{"compound": "monoclinic FeIr2Ni8", "space_group": "C2/m, No. 12", "method": "MACE-MPA-0 (machine-learned potential)", "shear modulus (Hill average) [GPa]": 105.4, "Young's modulus (Hill average) [GPa]": 275.9, "Poisson's ratio (Hill average)": 0.309, "longitudinal speed of sound in a polycrystal [km/s]": 5.722, "transverse speed of sound in a polycrystal [km/s]": 3.008, "elastic Debye temperature [K]": 440.0}
{"compound": "orthorhombic Mg2Ir2Li3Zn", "space_group": "C222, No. 21", "method": "PET-OMAD-S (machine-learned potential)", "shear modulus (Hill average) [GPa]": 33.48, "Young's modulus (Hill average) [GPa]": 88.94, "highest zone-centre vibration of the computed cell [cm⁻¹]": 461.5, "Poisson's ratio (Hill average)": 0.328, "longitudinal speed of sound in a polycrystal [km/s]": 4.147, "transverse speed of sound in a polycrystal [km/s]": 2.098}
{"compound": "Sc3Pd12In", "space_group": "P4/mmm", "method": "MACE-MPA-0 (machine-learned potential)", "shear modulus (Hill average) [GPa]": 53.26, "Young's modulus (Hill average) [GPa]": 140.9, "elastic constant C11 [GPa]": 181.3, "elastic constant C12 [GPa]": 108.3, "elastic constant C13 [GPa]": 107.3, "elastic constant C33 [GPa]": 181.9}
{"compound": "MgLuAlO4", "space_group": "R3m", "method": "SevenNet-l3i5 (machine-learned potential)", "shear modulus (Hill average) [GPa]": 71.43, "Young's modulus (Hill average) [GPa]": 185.8, "elastic constant C11 [GPa]": 241.8, "elastic constant C12 [GPa]": 112.3, "elastic constant C13 [GPa]": 110.9, "elastic constant C33 [GPa]": 243.7}
{"compound": "monoclinic ordered ScTa0.5Nb0.5O4", "space_group": "P2, No. 3", "method": "MACE-MPA-0 (machine-learned potential)", "shear modulus (Hill average) [GPa]": 65.41, "Young's modulus (Hill average) [GPa]": 173.0, "Poisson's ratio (Hill average)": 0.322, "longitudinal speed of sound in a polycrystal [km/s]": 6.638, "transverse speed of sound in a polycrystal [km/s]": 3.399, "elastic Debye temperature [K]": 494.9}
{"compound": "orthorhombic Mg4La2PtPd", "space_group": "Amm2, No. 38", "method": "SevenNet-0 (machine-learned potential)", "shear modulus (Hill average) [GPa]": 14.51, "Young's modulus (Hill average) [GPa]": 40.13, "Poisson's ratio (Hill average)": 0.382, "longitudinal speed of sound in a polycrystal [km/s]": 3.602, "transverse speed of sound in a polycrystal [km/s]": 1.572, "elastic Debye temperature [K]": 183.5}
{"compound": "monoclinic ordered Ba1.5Sr0.5CuSi2O7", "space_group": "Cm, No. 8", "method": "PBEsol", "shear modulus (Hill average) [GPa]": 40.86, "Young's modulus (Hill average) [GPa]": 106.6, "highest zone-centre vibration of the computed cell [cm⁻¹]": 978.6, "largest spin moment on one atom [μB]": 0.615, "energy of mixing from Ba2CuSi2O7 and Sr2CuSi2O7 in the P-421m structure [meV/atom]": -0.692, "Poisson's ratio (Hill average)": 0.304}
{"compound": "Mn2CoCu3Ni2", "space_group": "Fmmm", "method": "PET-OMat-S (machine-learned potential)", "shear modulus (Hill average) [GPa]": 67.33, "Young's modulus (Hill average) [GPa]": 175.8, "highest zone-centre vibration of the computed cell [cm⁻¹]": 285.8, "energy of mixing from MnCo2Ni and MnCu2Ni in the P4/mmm structure [meV/atom]": 7.068, "Poisson's ratio (Hill average)": 0.305, "longitudinal speed of sound in a polycrystal [km/s]": 5.347}
{"compound": "monoclinic ordered Al2Te0.5S1.5Se", "space_group": "Cm, No. 8", "method": "PET-MAD-S 1.6 (machine-learned potential)", "shear modulus (Hill average) [GPa]": 18.49, "Young's modulus (Hill average) [GPa]": 46.05, "highest zone-centre vibration of the computed cell [cm⁻¹]": 481.9, "energy of mixing from Al2S2Se and Al2Te2Se in the I41md structure [meV/atom]": 9.972, "Poisson's ratio (Hill average)": 0.245, "longitudinal speed of sound in a polycrystal [km/s]": 4.258}
{"compound": "orthorhombic Ag2GeS2Te", "space_group": "Imm2, No. 44", "method": "PBEsol", "shear modulus (Hill average) [GPa]": 15.90, "Young's modulus (Hill average) [GPa]": 43.74, "Poisson's ratio (Hill average)": 0.376, "longitudinal speed of sound in a polycrystal [km/s]": 3.823, "transverse speed of sound in a polycrystal [km/s]": 1.707, "elastic Debye temperature [K]": 197.8}
{"compound": "tetragonal ordered TiTa1.5Nb0.5Mn3", "space_group": "I4mm, No. 107", "method": "MACE-MPA-0 (machine-learned potential)", "shear modulus (Hill average) [GPa]": 96.68, "Young's modulus (Hill average) [GPa]": 255.2, "highest zone-centre vibration of the computed cell [cm⁻¹]": 285.6, "energy of mixing from TiNb2Mn3 and TiTa2Mn3 in the P4/mmm structure [meV/atom]": -1.335, "Poisson's ratio (Hill average)": 0.320, "longitudinal speed of sound in a polycrystal [km/s]": 5.901}
{"compound": "triclinic Mg4CdHgSe6", "space_group": "P1, No. 1", "method": "MACE-MPA-0+D3(BJ) (machine-learned potential)", "shear modulus (Hill average) [GPa]": 15.33, "Young's modulus (Hill average) [GPa]": 41.60, "highest zone-centre vibration of the computed cell [cm⁻¹]": 284.7, "energy of mixing from Mg2CdSe3 and Mg2HgSe3 in the Cc structure [meV/atom]": -0.242, "Poisson's ratio (Hill average)": 0.357, "longitudinal speed of sound in a polycrystal [km/s]": 3.906}